TaNbWC2 (P2/m); mBEEF (remark: doubtful: it includes the strain energy of another functional's geometry); formation energy referenced to the R-3m phases of TaNb2C2 and TaW2C2: -6.431 meV atom⁻¹